Calculations on RbAgZnTe₂ (No. 14) with r2SCAN+rVV10 yield a calculated direct band gap of 1.39 eV. Calculations on BeV₂O₆ (No. 5) with r2SCAN+rVV10 yield a mean refractive index change per unit pressure of 25.32 10⁻³ per GPa, a maximum stress-optic coefficient of 33.8 per TPa, a largest longitudinal-mode acousto-optic figure of merit of 23.22 10⁻¹⁵ s³/kg and a largest Brillouin scattering figure of merit n⁷p²/ρv of 895.8 10⁻⁹ m² s/kg. With r²SCAN, we obtain for V₂O₅ (No. 26) a maximum longitudinal piezoelectric stress coefficient of 0.71 C/m², a maximum longitudinal piezoelectric coefficient d_33 of 34.3 pC/N, a highest longitudinal piezoelectric g constant of 225.7 mV m/N, a maximum shear-mode piezoelectric charge coefficient of 37.6 pC/N, a hydrostatic piezoelectric charge coefficient of 15.2 pC/N and a maximum thickness-extensional electromechanical coupling k_t² of 11.7 %. Calculations on PbHf₂N₃ (No. 166) with r2SCAN+rVV10 yield a net magnetic moment μ of 0.00 μB per atom.